Computed values

r2SCAN with the gap of HSE06, with independent particles run on AlGaOs (space group #43), gap: HSE06, wavelength: 310, period: 100, width: 30, height: 150 finished: film refractive index at 310 nm = 3.88, k_film(310 nm) = 2.10
r2SCAN+U, with independent particles run on Ta2TiO3 (space group #123), gap: HSE06, wavelength: 310, period: 100, width: 30, height: 150 finished: film refractive index at 310 nm = 1.86, k_film(310 nm) = 1.85